Calculated properties

According to r²SCAN, CdRu2P [Cmcm] has an enthalpy of formation of -0.32 eV per atom.
At the PBEsol level, chromium nitride (CrN) [Pnma] shows an enthalpy of formation of -0.75 eV per atom. As measured, CrN (Fm-3m) has a formation enthalpy of -29.8 kcal/mol (298 K).
At the LDA level, strontium peroxide (SrO2) [C2/c] (remark: doubtful: it includes the strain energy of another functional's geometry) shows an enthalpy of formation of -2.25 eV per atom. In the lab, SrO2 (I4/mmm) shows a formation enthalpy of -633.4 kJ/mol (298 K).
According to rev-vdW-DF2, CdTiAlGa [Pmmm] (SL with (m, n) = (1, 1)) has an enthalpy of formation of -0.24 eV per atom.